First-principles data

| compound | symmetry | system | method | ΔEf [eV atom⁻¹] | measured |
|---|---|---|---|---|---|
| hafnium oxysulfide (HfOS) | P213, No. 198 | - | DFT (r2SCAN) | -2.81 | - |
| Ca3Ir4Ge4 | I-43m, No. 217 | - | DFT (PBEsol) | -0.67 | - |
| TlU3O9 | P6/mmm | - | DFT (r2SCAN) | -3.04 | - |
| Al2Te4O11 | P21/c, No. 14 | - | r²SCAN+rVV10 | -1.78 | - |
| RbLiSe | P4/nmm, No. 129 | - | DFT (r2SCAN) | -1.38 | - |
| ZrFe2Si2 | I4/mmm | - | DFT (r2SCAN) | -0.56 | - |
| Co3Ni | P63/mmc, No. 194 | - | DFT (r2SCAN) | -0.02 | - |
| V2MoRu | Fm-3m | - | r²SCAN+rVV10 | -0.31 | - |
| Sr16Mn7SnMo8O48 | P-1, No. 2 | - | r²SCAN+U | -2.64 | - |
| Bi31OsO32Se16 | P4mm, No. 99 | - | DFT (r2SCAN) | -0.98 | - |
| Mn5Co24 | I-43m, No. 217 | - | DFT (r2SCAN) | -0.06 | - |
| Hf32C16O | R-3m, No. 166 | non-spin-polarized | DFT (r2SCAN) | -0.85 | - |
| B1 hafnium(III) nitride | - | non-spin-polarized | r²SCAN+rVV10 | -2.00 | HfN (B1, Fm-3m): formation enthalpy = -88.2 kcal/mol (298 K) |
| Pb3TiO6 | Cmc21, No. 36 | - | DFT (r2SCAN) | -1.72 | - |
| BaMg15Se8S8 | Fmm2 | no spin | r²SCANh | -1.59 | - |
| La4Bi2O | Cmcm | no spin | r²SCAN+rVV10 | -1.63 | - |